First-principles data

Formula	Theory	Remark	Activation energy including any defect formation (along [001]) [eV]	Activation energy including any defect formation (along [1-30]) [eV]	Activation energy in the easiest direction minus the bulk's [eV]	Activation energy in the easiest direction minus the bulk's, plus the segregation energy [eV]
C diffusion along the Σ5 (310)[001] symmetric tilt grain boundary in fcc Cu	r2SCAN	this method missed its lab check	0.76	1.15	-0.40	-1.36